Simulation summary

Within WC, monoclinic ordered In0.5Ga0.5As0.5P0.5 in Cm, #8 (biaxial ε∥ = -1%, (010) plane) is found to have a volume of 24.2 Å³/atom.
tetragonal YNi2B2C in I4/mmm, #139 was studied in SevenNet-0 (machine-learned potential), where its volume equals 10.9 Å³/atom.
Within SevenNet-l3i5 (machine-learned potential), rhombohedral ScInGa2O6 in R3, #146 (biaxial ε∥ = +2.4%, (0001) plane) is found to have a volume of 11.6 Å³/atom.
trigonal Li6In5Al in P3m1, #156 (at 10 gigapascals) was studied in DFT-LDA, where its volume equals 15.5 Å³/atom.